Within PBEsol ΔSCF on r²SCAN+rVV10 geometries, a C atom (bonded to H and 2 C) of intact adsorbed acetylacetone (enol) on bare (110) face of In₀.₅Ga₀.₅As (adsorbate coverage of 0.69 per nm²) (remark: not checked against measurements; the alloy is an ordered stand-in; less sure, as electrons probably drifted into a level that the hole pulls down) is found to have a core-level C 1s binding-energy shift (relative to C bonded to H and 2 C in gaseous Hacac) of -0.31 eV.